Calculated properties

Ti4ON3 (Pm-3m) by PBE → total magnetic moment per atom 0.0 Bohr magnetons per atom